Calculated properties

[MACE-MPA-0 (machine-learned potential)] cubic SrF2 (space group Fm-3m), -1.6% biaxial strain in the (110) plane: E_strained − E_unstrained = 3.278 meV atom⁻¹, average in-plane normal stress (+ tensile, − compressive) = -1.975 GPa
[revPBE] Sc₄AlInN₆ (space group Pm): calculated smallest direct gap = 0.931 eV
[SCAN] GeSb₂S₄, free-standing 2D crystal (remark: doubtful): EA = 4.81 eV
[LDA] SnCdO₂ (space group P4mm), fixed SnZnO₂ cell: calculated bandgap = 0.27 eV
[PBEsol] VCo₃N (space group Pm3̄m): magnetic moment = 0.94 μ_B/atom
[PBEsol] 27R-carborundum, uniaxial ε_[0001] = +4.5%, ε⊥ = 0: E_strained − E_unstrained = 33.18 meV atom⁻¹, σ (uniaxial, tension positive) = 21.99 GPa
[PET-OMAD-S (machine-learned potential)] Cd₄SSe₂Te (space group P3m1), -2% (0001) biaxial strain (remark: without LO-TO splitting): maximum zone-center phonon frequency (no LO-TO splitting) = 272 cm⁻¹
[r2SCAN] WTeO₆ (space group P4cc): volume per atom = 13.1 Å³ per atom
[PBEsol] HfWO₅ (space group C2), +3.6% (100) biaxial strain (remark: doubtful): hole eff. mass (directional harmonic avg.) = 3.035 m₀
[PBEsol] HfWFe2 (space group P4/mmm): calculated bandgap = 0.00 eV
[HSE06] Rb₂Ni₃S₄ (space group Fmmm): calculated bandgap = 2.27 eV
[optB88-vdW] Ba₂HfO₄ (space group I4/mmm): volume per atom = 17.0 Å³ per atom